Computed values

Q: What does r2SCAN give for VNi₁₄Si(011) (Pmmm)?
A: The non-dissociative NH₃ adsorption energy with the r2SCAN functional is -1.25 eV.

Q: What does r2SCAN give for orthorhombic BeSiN₂?
A: The bulk modulus K is 235 GPa.

Q: What does HSE06 give for K2GeSiS4 (Pmn21)?
A: The heat of formation is -0.89 eV per atom.

Task: estimate the r2SCAN result for Pd₈CuAg₅Hg₂ (I4/mmm).
Answer: calculated density 11.98 g/cm3, E_hull (compound itself excluded from the hull) 13 meV/atom, cohesive energy 3.37 eV per atom and DOS at the Fermi level 0.21 per eV per atom